Simulation summary

Cd2SSe [Cccm] by PBEsol (remark: doubtful: it relaxed to a cell whose proportions differ from the given one's by over 8%) → total energy with respect to the I41/amd-ordered phase -0.125 meV/atom